ZrB2/o-HfO2/ZrB2 stack in short circuit ((001)-oriented Pca2_1 film, Zr-terminated (0001) electrodes), tFE = 8 cation layers, ZrB2 (AlB2 type) strained to the FE, abrupt interfaces, single domain, P referenced to Fm-3m fluorite; r2SCAN+rVV10 (remark: not checked against measurements); out-of-plane polarization in the film's middle as a share of the bulk's 91 %